First-principles data

trirutile-type lithium hexafluorotitanate (-4.5% biaxial strain in the (001) plane) was studied in PBEsol, where its calculated E_g (direct) equals 4.593 eV. Within r2SCAN, ordered FeS0.5Se0.5 (No. 99) (remark: doubtful: it includes the strain energy of another functional's geometry) is found to have a formation energy per atom of -0.16 eV per atom. Within PBEsol, BiAgRbCsCl6 (No. 216) is found to have a CBM effective mass of 0.37 mₑ. ordered K0.5Na0.5ZnF3 (No. 225) was studied in PBE, where its lattice parameter along the a axis equals 8.177 Å, its mass density equals 3.728 g/cm^3, its ⟨d_NN⟩ equals 2.214 Å, its minimum first-shell coordination distance d_min of K equals 2.891 Å and its largest K–ligand distance in the first coordination shell equals 2.891 Å. Within r2SCAN, Pb6Se5Te (No. 156) is found to have a CBM effective mass of 0.25 mₑ. Within SevenNet-l3i5 (machine-learned potential), Nb2Ta2CN3 (No. 187) (+1.6% biaxial strain in the (0001) plane, other dimensions held) is found to have a strain-induced change in total energy of 11.00 meV atom⁻¹ and a mean in-plane stress σ_∥ (positive = tensile) of 9.319 GPa. Within PBE, FeB-type TiSi (Pnma) (-1.5% uniaxial strain along [001]) is found to have a largest Si–ligand distance in the first coordination shell of 2.755 Å and an average transverse strain of 0.344 %. Within HSE06@PBE, w-aluminium nitride (-1% biaxial strain in the (0001) plane) is found to have a calculated E_g (direct) of 5.608 eV. Measurements on unstrained AlN (adamantine, P63mc) find a band gap of 6.2 eV (300 K).